r2SCAN+rVV10//rev-vdW-DF2 predicts that the decomposition of surface-bound CH2CH to surface-bound C2H2 and hydrogen adatom on Mo(111) (remark: not checked against measurements) has a reaction energy for separately adsorbed reactants and products of -0.92 eV.
rev-vdW-DF2 predicts that the reaction COH* → CO* + H* on Ru(10-15) (remark: not checked against measurements) has a reaction energy for separately adsorbed reactants and products of -1.00 eV.